{"compound": "CuCoP", "space_group": "F-43m, cubic", "system": "fixed CoCuAs cell", "method": "r2SCAN meta-GGA", "net spin moment [μB/atom]": 0.51}